Computed values

We ran r2SCAN on CsNaO in P21/c, monoclinic and found that its clamped-ion permittivity ε_∞ computed with the r2SCAN functional is 3.50. When AgSbF4 in C2221, orthorhombic is calculated with r2SCAN, the clamped-ion permittivity ε_∞ computed with the r2SCAN functional is 2.99.